PET-MAD-S 1.6 (machine-learned potential) gives orthorhombic Y8RuIrSe6 (#71) a formation energy of -1.67 eV per atom.
WC gives the neutral F interstitial (F(i)) in tetragonal RbZn4As3 (#123) (32-atom host supercell, chemical potentials taken from the elemental phases) (remark: doubtful: it includes the strain energy of another functional's geometry) a formation energy of -2.71 eV.
r²SCAN gives the (10-11) face of trigonal Mg6PtAg2 (#164) (film 3.7 angstroms in thickness) (remark: doubtful) a work function of 3.26 eV.
r²SCAN+SOC gives substitutional Sn on the Pd site (SnPd) in Cu3Au-type PdCu3 (on 1 of 8 sublattice sites) (remark: doubtful: it includes the strain energy of another functional's geometry) a substitution energy of 0.30 eV.
HSEsol predicts that the neutral In vacancy (VIn) (site 3 of 5) in tetragonal Ba2AgIn7 (#115) (periodic cell with 30 atoms) has a density of states within about 0.4 eV of the Fermi level of 0.337 states/eV per atom.
EV93 predicts that the neutral Te vacancy (VTe) in trigonal Pt2AgTe3 (#164) (periodic cell with 36 atoms) (remark: doubtful: the average over energy may be far from the value at the Fermi level itself, and can even change the other way) has a density of states within about 0.4 eV of the Fermi level of 0.266 states/eV per atom.
r²SCAN gives the (110) face of orthorhombic CaNiIn4 (#63) (film 4.2 angstroms in thickness) (remark: doubtful) a density of states within about 0.2 eV of the Fermi level of 0.677 states/eV per atom.
r²SCAN gives neutral antisite Zn on the Pt sublattice (ZnPt) (7-fold site) in triclinic Ba3Pt4Zn7 (#2) (periodic cell with 28 atoms) a density of states within about 0.4 eV of the Fermi level of 0.418 states/eV per atom.